We ran r²SCAN on Ba11Os4O24 [I4_1/a] and found that its electrons per atom (filled shells, Ba 5p) is 5.9, its band centre from the valence band top (filled shells, Ba 5p) is -11.97 eV, its electrons per atom (filled shells, Os 5d) is 4.9, its band centre from the valence band top (filled shells, Os 5d) is -5.70 eV, its electrons per atom (filled shells, O 2p) is 5.0 and its band centre from the valence band top (filled shells, O 2p) is -3.26 eV.
When Ba2Ir4GaGe4 [Cmcm] is calculated with r²SCAN, the electrons per atom (filled shells, Ga 4p) is 2.1, the band centre from the Fermi level (filled shells, Ga 4p) is -3.21 eV, the electrons per atom (filled shells, Ge 4s) is 1.5, the band centre from the Fermi level (filled shells, Ge 4s) is -8.91 eV, the electrons per atom (filled shells, Ge 4p) is 2.9 and the band centre from the Fermi level (filled shells, Ge 4p) is -3.46 eV.